Compound	System	Theory	Remark	Initial-state O 1s binding-energy shift (relative to its element's mean in the defect-free film) [eV]	Initial-state O 1s binding-energy shift (relative to the same atom without the defect) [eV]
amorphous Ga2O3	O atom (bonded to 3 Ga; 2.41 Å from the defect) at interstitial H (charge -1; as H on metal; nearest metals Ga at 1.6 Å, Ga at 2.0 Å, Ga at 2.7 Å, Ga at 2.9 Å and Ga at 2.9 Å)	DFT-r2SCAN	not checked against measurements; a learned potential made the glass; usually not the lowest form at this charge; without the cell's charged background, about 0.2 eV higher per unit of positive charge; with the core hole its sign may differ	-0.26	-0.45
low-density a-InGaZnO₄ (ρ = 5.24 g/cm³)	O atom (bonded to 1 In, 1 Ga and 2 Zn; 3.52 Å from the defect) at an O vacancy with one H 2.3 Å away (charge +1; as H on metal; the missing O was bonded to 1 In, 1 Ga and 1 Zn; the metals nearest to the vacant site are In at 2.1 Å, Zn at 2.4 Å, Ga at 3.3 Å, In at 3.5 Å and Zn at 3.7 Å)	DFT-r2SCAN	not checked against measurements; a learned potential made the glass; includes a lasting rearrangement of the glass; without the cell's charged background, about 0.2 eV higher per unit of positive charge; with the core hole its sign may differ	-0.04	0.14
non-crystalline In–Ga–Zn oxide with [In]:[Ga]:[Zn] = 1:3:6	O atom (bonded to 1 In and 3 Zn; 2.95 Å from the defect) at an O vacancy (charge +2; the missing O was bonded to 4 Zn; nearest metals Zn at 2.1 Å, Zn at 2.6 Å, Zn at 2.8 Å, Zn at 2.9 Å and Ga at 3.5 Å)	DFT-r2SCAN	not checked against measurements; a learned potential made the glass; without the cell's charged background, about 0.2 eV higher per unit of positive charge; with the core hole its sign may differ	-0.21	0.28
non-crystalline In–Ga–Zn oxide with [In]:[Ga]:[Zn] = 2:3:1	O atom (bonded to 1 In, 2 Ga and 1 Zn; 2.79 Å from the defect) at an O vacancy with one H 4.2 Å away (charge -1; as H on metal; the missing O was bonded to 2 In and 2 Ga; the metals nearest to the vacant site are In at 1.6 Å, Zn at 1.8 Å, Ga at 1.9 Å, Ga at 3.1 Å and Ga at 3.6 Å)	DFT-r2SCAN	not checked against measurements; a learned potential made the glass; it may ionize in a larger cell; metals trap two of the electrons, and in HSE06 such forms are almost never as stable as charge +1; without the cell's charged background, about 0.2 eV higher per unit of positive charge; with the core hole its sign may differ	-0.65	-0.03
amorphous ternary oxide containing gallium and zinc in a mole ratio of 2 to 1	O atom (bonded to 2 Ga and 1 Zn; 2.19 Å from the defect) at interstitial H (charge -1; as a hydroxyl; nearest metals Ga at 2.4 Å, Zn at 2.5 Å, Ga at 2.7 Å, Zn at 2.8 Å and Ga at 2.9 Å)	DFT-r2SCAN	not checked against measurements; a learned potential made the glass; metals trap two of the electrons; includes a lasting rearrangement of the glass; without the cell's charged background, about 0.2 eV higher per unit of positive charge; with the core hole its sign may differ	0.23	0.16
amorphous ternary oxide containing gallium and zinc in a mole ratio of 1 to 2	O atom (bonded to 1 Ga and 2 Zn; 3.75 Å from the defect) at an O vacancy holding one H (charge +1; as H on metal; the missing O was bonded to 1 Ga and 2 Zn; nearest metals Ga at 1.8 Å, Zn at 1.9 Å, Zn at 2.6 Å, Zn at 3.4 Å and Ga at 3.4 Å)	DFT-r2SCAN	not checked against measurements; a learned potential made the glass; without the cell's charged background, about 0.2 eV higher per unit of positive charge; with the core hole its sign may differ	-0.40	0.05
amorphous ternary oxide containing indium and gallium in a mole ratio of 2 to 1	O atom (bonded to 2 In and 1 Ga; 3.58 Å from the defect) at an O vacancy (charge 0; the missing O was bonded to 1 In and 2 Ga; nearest metals In at 1.8 Å, Ga at 1.8 Å, Ga at 2.7 Å, Ga at 3.0 Å and In at 3.6 Å)	DFT-r2SCAN	not checked against measurements; a learned potential made the glass; the structure isn't a minimum in HSE06; it may ionize in a larger cell; with the core hole its sign may differ	-0.30	-0.05
amorphous In-Ga-Zn oxide (In:Ga:Zn = 1:4:1)	O atom (bonded to 3 Ga; 2.69 Å from the defect) at an O vacancy (charge +2; the missing O was bonded to 1 In, 1 Ga and 1 Zn; nearest metals Ga at 2.4 Å, Zn at 2.6 Å, In at 2.6 Å, Ga at 2.8 Å and Ga at 2.9 Å)	DFT-r2SCAN	not checked against measurements; a learned potential made the glass; without the cell's charged background, about 0.2 eV higher per unit of positive charge; with the core hole its sign may differ	1.03	0.49
amorphous ternary oxide containing indium and zinc in a mole ratio of 2 to 1	O atom (bonded to 3 In; to 3 In and 1 Zn without the defect; 2.67 Å from the defect) at an O vacancy holding two H (charge 0; as two H on metals; the missing O was bonded to 4 In; nearest metals In at 2.1 Å, In at 2.3 Å, In at 2.4 Å, In at 2.8 Å and Zn at 3.7 Å)	DFT-r2SCAN	not checked against measurements; a learned potential made the glass; with the core hole its sign may differ	0.23	0.23
amorphous ternary oxide containing gallium and zinc in a mole ratio of 1 to 5	O atom (bonded to 1 Ga and 2 Zn; 3.29 Å from the defect) at interstitial H (charge +1; as a hydroxyl; nearest metals Zn at 2.5 Å, Zn at 2.5 Å, Ga at 2.7 Å, Zn at 2.9 Å and Zn at 3.3 Å)	DFT-r2SCAN	not checked against measurements; a learned potential made the glass; without the cell's charged background, about 0.2 eV higher per unit of positive charge; with the core hole its sign may differ	-0.17	0.00
amorphous ternary oxide containing indium and gallium in a mole ratio of 1 to 1	O atom (bonded to 1 In and 2 Ga; 3.84 Å from the defect) at interstitial H (charge -1; as a hydroxyl; nearest metals Ga at 2.4 Å, In at 2.5 Å, In at 2.6 Å, Ga at 3.1 Å and In at 3.2 Å)	DFT-r2SCAN	not checked against measurements; a learned potential made the glass; metals trap two of the electrons, and in HSE06 such forms are almost never as stable as charge +1; includes a lasting rearrangement of the glass; without the cell's charged background, about 0.2 eV higher per unit of positive charge; with the core hole its sign may differ	0.48	0.04
amorphous ternary oxide containing gallium and zinc in a mole ratio of 1 to 1	O atom (bonded to 1 Ga and 2 Zn; 2.54 Å from the defect) at interstitial H (charge -1; as H on metal; nearest metals Zn at 1.7 Å, Zn at 1.8 Å, Zn at 2.3 Å, Zn at 2.4 Å and Zn at 2.7 Å)	DFT-r2SCAN	not checked against measurements; a learned potential made the glass; usually not the lowest form at this charge; includes a lasting rearrangement of the glass; without the cell's charged background, about 0.2 eV higher per unit of positive charge; with the core hole its sign may differ	-0.76	-0.38